a-InGaZnO4 model prepared by cooling at 3 K/ps, O atom (bonded to 1 In and 3 Ga; 3.67 Å from the defect) at interstitial H (charge -1; as a hydroxyl; nearest metals Ga at 2.4 Å, Zn at 2.5 Å, Zn at 2.9 Å, Zn at 2.9 Å and Ga at 3.1 Å); r²SCAN (remark: not checked against measurements; a learned potential made the glass; metals trap two of the electrons, and in HSE06 such forms are almost never as stable as charge +1; without the cell's charged background, about 0.2 eV higher per unit of positive charge; with the core hole its sign may differ); O 1s XPS binding energy shift (initial-state approximation) referenced to the mean of all O sites in the defect-free film: -0.39 eV; O 1s binding energy shift without final-state effects, relative to the same atom in the absence of the defect: -0.15 eV